Calculated properties

- normal-density amorphous SiO2 generated by bond switching, reaction Si-O + H2O → Si-OH + H-O of one molecule with one Si-O bond, before reaction, molecule next to a 1.62 Å scissile bond chosen as representative, where the attacked silicon has 4 O ligands and the leaving oxygen binds 2 Si at 157° to the bond: r2SCAN+rVV10 (remark: the glass is a bond-switching model) Si–O distance (attacked atom to leaving atom) 1.62 Å, distance of the molecule's oxygen atom from the attacked silicon atom 3.44 Å, distance d(O–H) between the molecule's O and the H being transferred 0.97 Å, leaving O–transferred H separation 4.19 Å
- gas-phase reaction SiH3(NHMe) → SiH2 + MeNH2: r2SCAN-D4//PBE0-D3(BJ) (remark: not checked against measurements; the saddle lies below the separated products) Δ‡H at 298 K (one step) 268.5 kJ mol⁻¹
- rutile-phase TiO2 containing 2 La in place of Ti and 1 vacant O site per 8 formula units, most stable of the configurations tested, unstressed P1 structure, axes as in ideal rutile with a ≤ b: r2SCAN+rVV10 (remark: not checked against measurements; the rutile cell is probably only metastable; the rutile cell is partly reconstructed; from finite fields, so perhaps 2-3% low) ion-clamped dielectric constant in the a direction 4.47, optical dielectric constant along the b axis 4.56, high-frequency dielectric constant along c 4.92
- V_Si near the interface of 4H-SiC with SiO2 on both polar c-plane faces, 3.2 Å into the 4H-SiC from interface 1, the Si face, (0001), of 4H-SiC against SiO2, at a site bonded to 4 C, Fermi level at the VBM of 4H-SiC, against Si: HSE (remark: one site in one model; the defect moves or rebonds away from this site; not checked against measurements) formation energy (q = +2) 4.45 eV, formation energy (q = +1) 5.60 eV, formation energy (q = 0) 7.90 eV
- monoclinic (P21/c) ZrO2 with Zn on 9.38% of the cation sites and compensating vacancies on 4.69% of the O sites, stress-free, one quasi-random Zr29Zn3O61 cell: HSE06 on r2SCAN+rVV10 geometries (remark: not checked against measurements) E_HOMO − E_HOMO(polar Pca2_1 phase), anion-aligned -0.02 eV, conduction band minimum relative to that of the polar Pca21 phase (aligned at the anions) -0.07 eV
- reaction Ni(iPr-dad)* → Ni(CH3CH(CH2)NCHCHNCH(CH3)CH3)* + H* on Ni-terminated δ-Ni2Si(100) (axes b < a < c), iPr-dad: 1,4-diisopropyl-1,4-diazabutadiene: rev-vdW-DF2 (remark: this method missed its lab check) energy barrier for the surface reaction from the adsorbed initial state 1.18 eV
- T-phase (P42/nmc) Hf0.5Zr0.5O2 (112) film with 8 layers of metal ions and vacuum on both sides, Miller indices referred to a 3.6 × 3.6 × 5.2 Å cell, alternating Hf and Zr planes, 1 HF adsorbed per 37 Å² cell on each surface: r2SCAN+rVV10 (remark: not checked against measurements; it may have no barrier to the lower form; sensitive to the arrangement of H; only metastable) layer-averaged bond length for cation layer 1 (layer 1 at the face with the higher vacuum level) 2.072 Å, layer-averaged bond length for cation layer 2 (layer 1 at the face with the higher vacuum level) 2.108 Å, layer-averaged bond length for cation layer 3 (layer 1 at the face with the higher vacuum level) 2.165 Å, layer-averaged bond length for cation layer 4 (layer 1 at the face with the higher vacuum level) 2.136 Å, layer-averaged bond length for cation layer 5 (layer 1 at the face with the higher vacuum level) 2.140 Å, layer-averaged bond length for cation layer 6 (layer 1 at the face with the higher vacuum level) 2.168 Å
- clean (0001) surface of β-Si3N4, surface N atom (bonded to 2 Si, and to Si of the adsorbate; 0.2 Å below the adsorbate-free surface's top heavy atom) beside reacted SiH4 (split into SiH3 (on N and Si) and H (on Si)), at a coverage of 0.67/nm²: PBEsol ΔSCF on r2SCAN+rVV10 geometries (remark: its lab check passed, but had no case like this; the surface is metastable, as it has a lower form; other products may be lower) N 1s binding energy (referenced to the vacuum level of the adsorbate-free surface, calibrated to one measured line) 403.73 eV, N 1s CLS relative to the substrate component 0.92 eV
- H-transfer step from adsorbed CoH(PF3)2 to the Co(0001) surface, CoH(PF3)2* → Co(PF3)2* + H*: harmonic transition-state theory on r2SCAN+rVV10//rev-vdW-DF2 (remark: the same calculation in rev-vdW-DF2 missed its lab check on barriers) decadic logarithm of the forward rate coefficient in s⁻¹ at 200 °C 9.8, decadic logarithm of the forward rate coefficient in s⁻¹ at 300 °C 10.4, decadic logarithm of the forward rate coefficient in s⁻¹ at 400 °C 10.8
- clean Ir(111), surface Ir atom (bonded to H and 9 Ir; 0.1 Å above the adsorbate-free surface's top heavy atom; one of 2 alike) beside the adsorbed product of the step H2 → H* + H* (H2 dissociates at a bond to H), at a coverage of 0.98/nm²: r2SCAN+rVV10 (remark: the product may have lower forms) Ir-H bond distance 1.59 Å, shortest Ir–Ir bond length 2.71 Å, longest Ir–Ir bond length 2.74 Å
- clean Ru(0001), O atom (bonded to C, and to 2 Ru of the surface) of intact adsorbed MeCHO, at a coverage of 0.99/nm²: r2SCAN on r2SCAN+rVV10 geometries (remark: at best metastable, as a reacted form is lower) net Bader charge of the oxygen atom in the ground state -1.05 e, final-state partial charge on O from Bader analysis, including the charge of the core hole -0.72 e, core-hole-induced increase in the adsorbate's Bader electron count (overestimates CT) 0.76
- clean Si(001)-2×1, with its top two layers of Ge, reaction GeH4(g) → GeH3* + H* (dissociative adsorption) at the two atoms of one dimer (bare Ge and bare Ge), 2.36 nm² cell: r2SCAN+rVV10 change in activation energy on including ZPE, with the adsorbed state as the initial state -0.05 eV, zero-point energy correction to the transition-state energy relative to the separated reactants -0.03 eV, ZPE contribution to the adsorption energy of the precursor state before reaction 0.02 eV, ZPE(product) − ZPE(separated reactants) 0.03 eV
- gaseous TaOBr2, name: dibromooxotantalum: ωB97M-V//ωB97X-D3(BJ) tantalum 5d content of the orbital vacated by vertical electron removal 69 %, tantalum 6s content of the orbital vacated by vertical electron removal 26 %, r_rms of the orbital vacated on vertical ionisation 1.4 Å
- the aqueous cleavage of the Si-N bond of Si(NH2)2F-NHSiH3 (a cluster model of silicon nitride) by NH2O⁻, 3 further explicit waters, etchant at 1 mol/L, associative path: LC-ωPBE-D3(BJ)/SMD//B3LYP-D4 (remark: this method missed its lab check; the change with temperature is unreliable; probably overstates the barrier, as another protonated group would leave first; ωB97M-V's Si-N barriers are far below those from measured etch rates) common logarithm of the transition-state theory (TST) rate per bond per second in 1 molar etchant at 80 °C 3.6
- gas-phase dissociative ionization e⁻ + GeCl(NMe2) → Ge(NMe2) + Cl⁺ + 2 e⁻: r2SCAN-D4//ωB97X-D3(BJ) (remark: not checked against measurements) thermodynamic threshold (T = 0 K) 17.24 eV
- (334) symmetric tilt grain boundary with tilt axis [1-10] in C11b WSi2: GGA-PBEsol (remark: not checked against measurements) grain boundary energy per unit area 2.135 J/m²